Computed values

1. Cu2LuS4Sc (space group Pm, no. 6): HSEsol theoretical band gap 1.95 eV
2. MgNaPS4 (space group I-4, no. 82): r2SCAN volume 22.2 Å³/atom